DFT results

According to rSCAN, orthorhombic ordered InP0.25As0.75 (Amm2, #38) (remark: doubtful: so small a gap may close between the k-points) has a computed electronic band gap of 0.02 eV.

At the DFT (LDA) level, tetragonal CuSn5O6 (P4mm, #99) shows a computed electronic band gap of 0.00 eV.

According to optB88-vdW, trigonal ordered Sn0.5Ge2.5C (P3m1, #156) has a heat of formation of 1.04 eV/atom.

According to PBE0@PBE, GaAl3Sb4 (Cc) has a computed electronic band gap of 1.97 eV.